Simulation summary

| compound | space group | theory | mean atoms-in-molecules (AIM) charge on Y [e] | mean atoms-in-molecules (AIM) charge on Fe [e] | mean atoms-in-molecules (AIM) charge on Ga [e] |
|---|---|---|---|---|---|
| Y4Fe3Ga16 | P4/mmm | r2SCAN | 1.54 | -0.19 | -0.35 |